Computed values

r²SCAN shifted to the HSE06 gap with spin–orbit coupling gives AuBiS2 (No. 6) a refractive index at 589 nm at 24° to the c axis of 3.55, a 589 nm refractive index along an indicatrix axis inclined at 35° to a of 4.06 and a RI at 589 nm (along b) of 4.19.

r²SCAN+U shifted to the HSE06 gap gives Fe8Ni3Ba2Sb2O22 (No. 12) a n (λ = 589 nm, E nearly ⊥ ab) of 2.24, a RI at 589 nm (along b) of 2.28 and a 589 nm refractive index along an indicatrix axis inclined at 3° to a of 2.31.